Compound  Space group  System  Theory  Result
NbReS₄  #2  Bi dopant on a Nb site (BiNb), 1 in 6  r2SCAN+D3(BJ)  mean density of states in a window of roughly ±0.4 eV centred on EF 0.269 states/eV per atom
Cr₂TiHf₂N₅  #166  neutral Hf-on-Ti antisite (HfTi), 40-atom cell  r2SCAN meta-GGA  mean density of states in a window of roughly ±0.4 eV centred on EF 0.281 states/eV per atom; spin polarisation of the electronic states near the Fermi level -1.52 %; net spin magnetisation per cell 22.02 Bohr magnetons; highest spin magnetic moment among all atomic sites 2.495 Bohr magnetons
V₃Rh₅  #38  -  optB88-vdW  mean density of states in a window of roughly ±0.4 eV centred on EF 1.030 states/eV per atom
Ta4V3Rh  P4/mmm  Mo substituting for V (site 3 of 3), 1 in 12  GGA-PBEsol  mean density of states in a window of roughly ±0.4 eV centred on EF 1.028 states/eV per atom
Ti2AlC MAX phase  P63/mmc  Ir substituting for Al, 1 in 8  HSEsol  mean density of states in a window of roughly ±0.4 eV centred on EF 0.373 states/eV per atom
Ga₃Se₄  #215  -  r2SCAN meta-GGA  mean density of states in a window of roughly ±0.4 eV centred on EF 0.374 states/eV per atom
Mo2C  Pbcn  N substituting for C, 1 in 8  GGA-PBEsol  mean density of states in a window of roughly ±0.4 eV centred on EF 0.585 states/eV per atom
Sr₃HfV₂O₉  #164  neutral H in an interstitial position (Hᵢ), 30-atom cell  HSE06 hybrid DFT  mean density of states in a window of roughly ±0.4 eV centred on EF 0.002 states/eV per atom; net spin magnetisation per cell 3 Bohr magnetons; highest spin magnetic moment among all atomic sites 0.837 Bohr magnetons